Computed values

PBEsol on HSE06 geometries run on Si, V_Si-H_i associate, charge -1, spin 1, about C3v symmetry, nucleus: Si with 4 Si at 2.36 Å, 3.95 Å from the atom with the most spin, mean of 3 alike (remark: the ground state is unsure; the isotropic part lacks core polarization) finished: Fermi-contact hyperfine coupling a for silicon-29 = -9.59 MHz, ²⁹Si dipolar hyperfine coupling T (A∥ = a_iso + 2T) = -1.51 MHz